Computed values

[r²SCAN] molybdenum in Im-3m, constant hydrostatic P = 8 GPa, tension ∥ [100], other σ_ij relaxed, σ and ε referenced to the state under P alone: distance between the Mo-Mo neighbours that the load stretches most (at 0% tensile strain) = 3.122 Å, distance between the Mo-Mo neighbours that the load stretches most (at 1% tensile strain) = 3.153 Å, distance between the Mo-Mo neighbours that the load stretches most (at 2.5% tensile strain) = 3.200 Å, distance between the Mo-Mo neighbours that the load stretches most (at 5% tensile strain) = 3.278 Å, distance between the Mo-Mo neighbours that the load stretches most (at 7.5% tensile strain) = 3.356 Å, distance between the Mo-Mo neighbours that the load stretches most (at 10% tensile strain) = 3.434 Å